HSE06 on HSE06+D3(BJ) geometries predicts that a Hf atom (bonded to 5 O at 1.96 to 2.16 Å; 2.2 Å from the defect's centre; 2.1 Å into the amorphous HfO2 from the interface) at an O vacancy (charge +2; 4.2 Å into the amorphous HfO2 from the interface) in a stack of single-layer WSe₂ with an amorphous HfO₂ overlayer (remark: one small model of the interface; atoms move off their sites) has an intrinsic-atomic-orbital (IAO) charge of Hf (ground state) of 1.54 e.

HSE06 gives a Hf atom (bonded to 5 O at 1.96 to 2.27 Å; 2.9 Å from the defect's centre; 0.9 Å into the amorphous SiO2 from the SiO2/HfO2 interface nearest the channel's upper face) at an O vacancy (charge +2; 0.5 Å into the amorphous SiO2 from the SiO2/HfO2 interface nearest the channel's upper face) in a stack of HfO₂ on SiO₂/Si(001) (remark: one small model of the interface; includes a wider rearrangement of the stack; the defect has rebonded away from its first site) an intrinsic-atomic-orbital (IAO) charge of Hf (ground state) of 1.71 e.

HSE06 gives a Hf atom (bonded to 5 O at 1.95 to 2.12 Å; 2.1 Å from the defect's centre; 1.7 Å into the monoclinic HfO2 from the interface) at an O vacancy (charge +2; 0.8 Å into the monoclinic HfO2 from the interface) in a stack of monoclinic HfO2(001) on amorphous SiO2 (remark: one small model of the interface) an intrinsic-atomic-orbital (IAO) charge of Hf (ground state) of 1.56 e.